Computed values

Ag4CuPd4 (I4/mmm) was studied in r2SCAN meta-GGA, where its G-modulus equals 45.1 GPa, its modulus of elasticity in tension equals 122 GPa, its Poisson's ratio ν equals 0.36, its D_calc equals 10.9 g/cc, its inverse volume compressibility equals 142 GPa and its universal anisotropic index equals 1.3.